First-principles data

Calculations on ordered W0.5Mo0.5(100) (space group Cmmm) (7.9 Å thick layer) with PBE yield a work function Φ of 4.04 eV.

Calculations on GeSi2C2Sn(100) (space group Imm2) (4.7 Å thick layer) with PBEsol yield an average nearest-neighbor distance ⟨dNN⟩ of 2.002 Å, a vertical distance between the film's topmost and bottommost nuclei of 3.479 Å and a separation of the closest pair of atoms of 1.796 Å.

Calculations on W at the Mo position (W_Mo) in NbMoS2Se2 (space group P3m1) (substitution level 1/4) with RPBE (remark: doubtful: it includes the strain energy of another functional's geometry) yield a substitutional energy of 0.27 eV.

With LDA, we obtain for Al4AsP3 (space group P-43m) a theoretical Vickers hardness (Hv, empirical model) of 6.890 GPa, a speed of sound (longitudinal, polycrystalline) of 7.289 km s⁻¹, a polycrystalline shear wave velocity of 4.056 km s⁻¹ and a Debye temperature derived from elastic moduli of 490.2 K.

With PBE, we obtain for Zr2HO3 (space group Pn-3m) a formation energy per atom of -2.50 eV per atom.

With PBE, we obtain for L10 FePt(110) (space group P4/mmm) (9.5 Å thick layer) (remark: doubtful: it includes the strain energy of another functional's geometry) a surface energy σ of 2.29 J/m2.

Calculations on RbCuTe (space group P4/nmm) (under +1% of biaxial strain in the (001) plane) with PBE yield an a of 4.769 Å and a lattice parameter c of 8.068 Å.

Calculations on a two-dimensional (2D) nanosheet of Sn2Pt2S3Se5 with PBEsol (remark: doubtful) yield an ionisation energy of 5.95 eV.

With B3LYP, we obtain for Li2Se (space group Immm) (ε_biaxial = +0.5%, strain plane (110)) a calculated largest energy gap near the Fermi level of 4.470 eV and a calculated electronic gap between occupied and empty levels of 4.470 eV.

Calculations on ordered Zn0.25Cd0.75P2 (space group C222) with PET-OMAD-S (machine-learned potential) yield a polycrystalline shear wave velocity of 2.540 km s⁻¹ and a Debye temperature derived from elastic moduli of 306.3 K.

Calculations on Ag (space group Fm-3m) with PBE yield a ⟨vF⟩ of 13.91 10⁵ m/s.

With PBE, we obtain for Fe substituting for Cu in WCuAl4 (space group Cmme) (1 in 6) an electronic density of states near the Fermi level (within about 0.4 eV) of 0.397 states/eV per atom.